A neutral C atom on As's site in clean AlAs(001)-c(4×4)β surface (lateral cell area of 1.28 nm²) was studied in RPBE//r2SCAN+rVV10 (remark: r2SCAN+rVV10 missed its lab check; a carrier lies partly on the slab's underside; may include the trapping of the dopant's carrier), where its segregation energy E(L1) − E(L8) equals 0.78 eV, its segregation energy from the eighth atomic layer to the second atomic layer (a fourfold site next to two anions) (negative if favourable) equals 0.08 eV, its segregation energy from the eighth atomic layer to the second atomic layer (a threefold site next to one anion) (negative if favourable) equals 0.19 eV, its layer-8-to-layer-4 segregation energy, negative if favored equals -0.55 eV and its E_seg(8→6) (negative = favourable) equals -0.01 eV.